compound & system & method & remark & lower bound on log10 of the ratio of uptake rates, W(110) to Si3N4, at 350 °C & upper bound of log_10(r_W(110)/r_Si3N4), r = uptake rate, at 350 °C \\
\hline
bare W(110) versus amorphous Si3N4 with 4.3 NH2 and 4.3 NH per nm² & initial uptake of HfCl4 after the inhibitor 1,2,4-triazole (100 Pa; a layer with a one-molecule gap in each cell wherever it stays), precursor at 10 Pa & transition-state theory on optB88-vdW//r²SCAN+rVV10 (no better than guessing on published processes) & r2SCAN+rVV10 missed its lab check on sticking probabilities; first steps on ideal surfaces, not a film's selectivity; one patch of a glass that a learned potential made; the limits are for a further step that takes 1 s or no time; the slab has a lower form; this approach missed its lab check on selectivity; uptake on Si3N4 may be too high; uptake on W(110) may be too high & 0.0 & 6.7 \\